RPBE gives Co-for-Al substitution at the CSL interface of NiAl(110) and 3C-SiC(111) (Si-terminated) (one solute atom per 1.16 nm², matched at 10:14 surface cells, rotated by 10.9°, SiC strained by 1.4% and -0.6%) (remark: not checked against measurements; an idealized interface, with no sites tried inside the SiC) an energy of the solute at its most stable segregation site minus that on a substitutional site in bulk NiAl of -0.34 eV. DFT (PBEsol) predicts that the Sn_Ni substitutional defect at the coincidence interface between NiAl(110) and O-terminated SiO2(0001) (α-quartz) (one solute atom per 1.74 nm², matched at 15:8 surface cells, rotated by 30°, SiO2 strained by 2.9% and 0.8%) (remark: not checked against measurements; an idealized interface, with no sites tried inside the SiO2; the partner has distorted) has an energy of the solute at its most stable segregation site minus that on a substitutional site in bulk NiAl of -4.16 eV.